DFT results

GeAsSe [Pnna], 2D sheet, number of layers: 1 by PBE+D3(BJ) → cleaving energy 0.36 J/m²
2H-tungsten(IV) telluride [P63/mmc], 2D sheet, 2 ML by DFT-LDA → cleaving energy 0.36 J/m²